DFT results

compound, case, theory, result
reactant-side complex on the gas-phase pathway from HF + cyclo[OSiH2OSiH2] to HOSiH2OSiH2F, singlet; second reactant: a molecular model of a siloxane ring of two Si; surface modeled: silica, ωB97X-D3(BJ), silicon–fluorine distance for the bond that the reaction forms 3.99 angstrom; Si–F Mayer BO (bond made in the reaction) 0.00
second intermediate in the aqueous cleavage of the Si-F bond of SiH2(SiH3)-F (a cluster model of silicon after a halogen's etch) by water, "3 further explicit waters, in pure water, associative path; at this point: adduct", B3LYP-D4/C-PCM, length of the Si–F bond to the leaving group 1.774 angstrom; length of the new Si-O bond 1.889 angstrom; angle between the newly formed bond and the leaving-group bond 176 °